Calculated properties

Fe<sub>4</sub>Pt<sub>4</sub>NiPd<sub>3</sub> (P1) was studied in PBEsol (remark: doubtful: it includes the strain energy of another functional's geometry), where its ΔE<sub>mix</sub> vs. Cm FePtNi and Cm FePtPd equals 17.66 meV/atom.